Calculations on Li₃AgGe₂O₆ (P2₁) with hybrid DFT (HSE06) (remark: doubtful: the cell and its end members may not have kept one structure) yield a mixing energy relative to Ag₂GeO₃ and Li₂GeO₃ in the P212121 structure of 8.943 meV per atom.